DFT results

ordered Hf₀.₇₅Ti₀.₂₅RhAs [P4̄3m]; PBEsol+DMFT; largest lasting moment of a d shell in the paramagnet: 0.057 μB; largest instantaneous moment of a d shell: 1.547 μB
VZr2S3Se3 [P3m1]; PBEsol+DMFT; largest lasting moment of a d shell in the paramagnet: 1.047 μB; largest instantaneous moment of a d shell: 2.015 μB; mass enhancement of the quasiparticles: 2.001
MoGeO2 [R-3m], -2% uniaxial strain along [11-20]; PBEsol+DMFT; largest lasting moment of a d shell in the paramagnet: 0.101 μB; largest instantaneous moment of a d shell: 1.631 μB; mass enhancement of the quasiparticles: 1.122
titanium hafnium platinum selenide TiHfPtSe₆ [P312]; PBEsol+DMFT; largest lasting moment of a d shell in the paramagnet: 0.033 μB; largest instantaneous moment of a d shell: 1.447 μB